DFT results

| compound | space group | case | method | remark | substitutional energy [eV] |
|---|---|---|---|---|---|
| B2NP | P-4m2 | Se_P center, 1 out of 8 | r2SCAN meta-GGA | - | 2.89 |
| ordered Hf0.5Zr0.5S2 | P21/m | Sb_Zr center, 1 out of 4 | DFT (PBE) | doubtful: it includes the strain energy of another functional's geometry | 4.89 |
| SiSn | R-3m | Co substituting for Si, 1 in 14 | DFT (PBE) | doubtful: it includes the strain energy of another functional's geometry | 1.51 |
| Ga4PN3 | P-43m | S substituting for N, 1 in 12 | r²SCAN+SOC | doubtful: it includes the strain energy of another functional's geometry | -0.41 |
| Al4CuW | Cmme | Fe_Cu center, 1 out of 6 | DFT (PBE) | doubtful: it includes the strain energy of another functional's geometry | -0.75 |
| PtSeTe | P3m1 | Cl_Se center, 1 out of 9 | PBE+D3(BJ) | - | 0.27 |
| N3NbTi2 | I4/mmm | Bi_Nb center, 1 out of 5 | vdW-DF-cx | doubtful: it includes the strain energy of another functional's geometry | 7.78 |
| CN2Nb2Ta | P3m1 | Bi_Nb center (next to 6 N), 1 out of 8 | DFT (PBEsol) | - | 6.83 |
| GeO4Zr | F222 | As_O center (3-fold site), biaxially strained by +1.5% in the ordered crystal's own (110) plane, 1 out of 20 | DFT-LDA | - | 7.37 |
| CdS | P63mc | Se_S center (site 2 of 4), 1 out of 24 | rev-vdW-DF2 | doubtful: it includes the strain energy of another functional's geometry | 0.34 |
| In2AlGaP2As2 | Fmm2 | Fe substituting for Al, 1 in 4 | AM05 | doubtful: it includes the strain energy of another functional's geometry | 2.27 |
| NiAs-type MnSe | P63/mmc | Au substituting for Mn, 1 in 18 | MACE-MPA-0 (machine-learned potential) | - | 0.92 |
| C3Ta2Zr | P-3m1 | Mn_Zr center, 1 out of 4 | MACE-MPA-0 (machine-learned potential) | - | 3.18 |
| Si2CGe | P-4m2 | B substituting for C, 1 in 8 | DFT (PBEsol) | - | -0.83 |
| Ge11Si | P3m1 | In_Si center, 1 out of 4 | DFT (PBE) | - | 0.61 |
| GaSc2Al3N6 | Amm2 | Si substituting for N (site 4 of 6), 1 in 12 | r2SCAN meta-GGA | doubtful: it includes the strain energy of another functional's geometry | 7.56 |
| hcp Re | - | Mo_Re center, 1 out of 36 | MACE-MPA-0 (machine-learned potential) | - | 0.45 |
| MoN2Ta | P3m1 | W_Mo center (site 2 of 2), 1 out of 8 | DFT (PBEsol) | - | 0.46 |
| Ga5As4Sb | Cm | P substituting for As (site 3 of 4), 1 in 12 | PBE+D3 | doubtful: it includes the strain energy of another functional's geometry | -0.08 |
| ordered Sn0.75Ge0.25O2 | Cmmm | Al_Sn center (site 2 of 2), 1 out of 6 | MACE-MPA-0 (machine-learned potential) | - | -2.06 |
| In2SeS | R3m | I substituting for Se, 1 in 7 | PBEsol+D3 | doubtful: it includes the strain energy of another functional's geometry | 0.64 |
| C15 HfNi2 | Fd-3m | Pd substituting for Ni, 1 in 16 | vdW-DF-cx | doubtful: it includes the strain energy of another functional's geometry | 0.08 |
| GeHf2SiV2 | P4mm | Mo_V center, 1 out of 8 | r2SCAN meta-GGA | doubtful: it includes the strain energy of another functional's geometry | 0.20 |
| TiNbGe4 | C2 | Mg substituting for Ti, 1 in 5 | r2SCAN meta-GGA | doubtful: it includes the strain energy of another functional's geometry | 1.78 |
| NbW2Mo2C5 | P3m1 | Mn substituting for W (site 2 of 2), 1 in 8 | DFT (PBEsol) | - | 0.87 |
| NaTh3 | Pm-3m | K substituting for Na, 1 in 8 | r2SCAN meta-GGA | doubtful | 1.29 |
| Ge2Sn | P3m1 | P_Sn center (site 2 of 2), 1 out of 8 | DFT (PBE) | - | 0.36 |
| ordered Ge0.25Si0.75 | R3m | Ga_Ge center (site 2 of 4), 1 out of 12 | DFT (PBEsol) | doubtful | 0.57 |
| CuGaTe2 | R3m | Pd_Cu center, 1 out of 7 | DFT (PBE) | doubtful: it includes the strain energy of another functional's geometry | 0.11 |
| Li3Zn | Fm-3m | Bi_Zn center, 1 out of 8 | DFT (PBEsol) | - | -1.75 |
| beta-Ge3N4 | P63/m | O substituting for N (site 1 of 2), 1 in 16 | DFT (PBEsol) | doubtful | -0.44 |
| BNaPt3 | P6/mmm | Ga_Pt center, 1 out of 18 | PET-OMat-S (machine-learned potential) | - | 0.10 |